Computed values

With r2SCAN+rVV10, we obtain for CoNiSe4 (C2/m, no. 12) an absorption of a small sphere in water (400 to 700 nm) of 17 μm²/μm³ and an absorption of a small sphere in water (700 to 1350 nm) of 5.1 μm²/μm³.
With r²SCAN, we obtain for Ti4C2PS (P-6m2, no. 187) a quadrupole coupling size (S) of 3.68 MHz and a highest NQR line (S) of 1.84 MHz.
Calculations on UCdNa2Cl8 (P2/m, no. 10) with HSE06 yield a sizes of the largest moments within atomic spheres (U) of 1.87 μB.
With r2SCAN+rVV10, we obtain for TiTl2Cl4F2 (C2/m, no. 12) a mean Bader charge (Tl) of 0.82 e, a mean Bader charge (Ti) of 2.27 e, a mean Bader charge (Cl) of -0.63 e and a mean Bader charge (F) of -0.69 e.